1. Li₄Au₂GePb [R3m, No. 160]: PET-OMAD-S (machine-learned potential) lowest zone-center optical phonon frequency (negative if imaginary) 39.02 cm^-1
2. BaHfMoO6 [F-43m]: PET-MAD-S 1.6 (machine-learned potential) lowest zone-center optical phonon frequency (negative if imaginary) 76.70 cm^-1